Computed values

The reaction OH* + EtOH → OEt* + H2O (surface group's replacement) on α-cristobalite SiO2(101) with a single-silanol surface concentration of 4.9 × 10¹⁴ cm⁻² (simulation cell of area 1.63 nm²) was studied in transition-state theory on HSE06-D3(BJ)//r2SCAN+rVV10 (remark: not checked against measurements), where its log10 reaction rate (s⁻¹ per free site, from the gas, 1 Torr, 100 °C) equals -8.7, its log10 reaction rate (s⁻¹ per free site, from the gas, 1 Torr, 200 °C) equals -6.8, its log10 reaction rate (s⁻¹ per free site, from the gas, 1 Torr, 300 °C) equals -5.6, its log10 reaction rate (s⁻¹ per free site, from the gas, 1 Torr, 400 °C) equals -4.7, its log_10 k(100 °C) for barrier crossing by the adsorbed reactant (k in s⁻¹) equals -7.1 and its log_10 k(200 °C) for barrier crossing by the adsorbed reactant (k in s⁻¹) equals -3.1.
The etch step (*N)2(*NH)SiF + HF(g) → (*N)(*NH)SiF2 + *NH (HF breaking the Si-N back bond (to *N), with a neighbouring group of the surface as the proton's relay) on amorphous Si3N4 with 4.3 NH2 and 4.3 NH per nm² (at the Si that starts bonded to F at 1.61, N at 1.70, N at 1.78 and N at 1.82 Å, whose 1.82 Å bond breaks, 1.16 nm² cell) was studied in transition-state theory on rev-vdW-DF2//r2SCAN+rVV10 (remark: r2SCAN+rVV10 missed its lab check on barriers; its edge-sharing tetrahedra may be unusually reactive; one patch of a glass that a learned potential made; one site of one small amorphous model; the surface is metastable, as it has a lower form), where its log10 reaction rate (s⁻¹ per free site, from gas, 1 Torr, 250 °C) equals -0.6, its log10 reaction rate (s⁻¹ per free site, from gas, 1 Torr, 600 °C) equals 0.3, its log10(k/s⁻¹) at 25 °C, from an intermediate equals -3.1, its log10(k/s⁻¹) at 250 °C, from an intermediate equals 3.9 and its log10(k/s⁻¹) at 600 °C, from an intermediate equals 7.7.
Within transition-state theory on RPBE//r2SCAN+rVV10, the etch step (*Ge)(*GeH)2GeH + HCl(g) → (*GeH)2GeHCl + *GeH (HCl breaking the Ge-Ge back bond) on Ge(110) with a single hydrogen atom chemisorbed on each first-layer germanium atom (in-plane cell area of 1.36 nm²) (remark: r2SCAN+rVV10 missed its lab check on barriers) is found to have a log10 reaction rate (s⁻¹ per free site, from gas, 1 Torr, 25 °C) of -32.9, a log10 reaction rate (s⁻¹ per free site, from gas, 1 Torr, 250 °C) of -17.3 and a log10 reaction rate (s⁻¹ per free site, from gas, 1 Torr, 600 °C) of -8.9.